- Mg3Cd3HfO8 (C2/m, no. 12): HSE06 hybrid DFT calculated electronic band gap 2.55 eV
- ZnAg3 (Pm-3m): DFT (PBEsol) calculated electronic band gap 0.00 eV
- Ge2SeTe (R3m, no. 160): HSE06 hybrid DFT calculated electronic band gap 0.45 eV
- V2Nb2CN3 (Pmm2, no. 25): r2SCAN meta-GGA calculated electronic band gap 0.00 eV
- TiMnPt2 (I4/mmm): r2SCAN+rVV10 calculated electronic band gap 0.00 eV
- RuNi2Cu (P-6m2), -0.75% uniaxial strain along [1-100]: HSE06 hybrid DFT calculated electronic band gap 0.00 eV
- Ca2AuSb (Fm-3m, no. 225): vdW-DF3-opt2 calculated electronic band gap 0.25 eV
- CsRbGeBr4 (I4mm), +2% biaxial strain in the (110) plane: HSEsol calculated electronic band gap 1.68 eV
- Ba2AlTaO6 (barium aluminum tantalate) (Fm-3m, no. 225): HSE06 hybrid DFT calculated electronic band gap 5.23 eV
- MoPt2-type WPt2, -0.75% uniaxial strain along [100]: HSE06 hybrid DFT calculated electronic band gap 0.00 eV
- In3Al2PSb4 (R3m, no. 160): sX-LDA calculated electronic band gap 0.00 eV
- MgSnPAs (I2_12_12_1, no. 24), on the lattice of CdSnPAs: HSE06 hybrid DFT calculated electronic band gap 1.56 eV